Compound	Space group	Theory	Result
orthorhombic Ag1 Ir1 S3 Sn1	Cmcm, #63	r2SCAN meta-GGA	distance between the nearest iridium and sulfur atoms 2.36 Å; distance between the nearest silver and sulfur atoms 2.50 Å; distance between the nearest tin and sulfur atoms 2.58 Å
triclinic P4 Pr3 Rb3 S16	P-1, #2	r2SCAN+rVV10	splitting of the top two valence bands 0.02 eV